Simulation summary

Crystal  Case  Theory  Remark  Result
Cl segregated at the Σ9 (114)[1-10] symmetric tilt grain boundary in fcc Cu  one solute atom per 1.08 nm²  GGA-PBEsol  only its sign in r2SCAN was checked against measurements  Rice-Wang change in the work of separation per solute atom (negative if embrittling) (solute at its most stable site on either fracture surface) -3.32 eV
fluorine solute at the Σ3[1-10](111) symmetrical tilt grain boundary in body-centered cubic molybdenum  one solute atom per 0.69 nm²  GGA-PBEsol  only its sign in r2SCAN was checked against measurements  Rice-Wang change in the work of separation per solute atom (negative if embrittling) (solute left where the cleavage finds it) -3.12 eV